{"compound": "NbMoIr2Co4", "space_group": "C2", "system": "2 + 2 superlattice", "method": "r²SCAN", "net magnetic moment [μB/atom]": 0.40}